DFT results

At the LDA level, C₁₂H₁₄N₂O₂Se₄ (#14) (remark: doubtful) shows a hole conductivity effective mass (directional harmonic mean) of 3.797 m_0.
At the LAK level, BiSeI (#11) (under biaxial strain of -0.5% in the (100) plane) shows a hole conductivity effective mass (directional harmonic mean) of 2.566 m_0.
At the mTASK level, PbMg₂Se₂Te (#71) (+2.25% [001] uniaxial strain) shows a hole conductivity effective mass (directional harmonic mean) of 0.150 m_0.
According to SCAN, CsKH₂Br₄ (#97) (remark: doubtful) has a hole conductivity effective mass (directional harmonic mean) of 1.133 m_0.